Simulation summary

| Compound | Case | Functional | Remark | Solution energy (relative to the free gas, negative if bound) [eV] |
|---|---|---|---|---|
| GeO₂ (amorphous) | one NH3 molecule, lowest-energy site in one cell, centered 2.54 Å from the nearest atom of the pristine glass, shortest contact H–O 1.79 Å | rev-vdW-DF2 on r2SCAN+rVV10 geometries | not checked against measurements; a learned potential made the glass | -1.36 |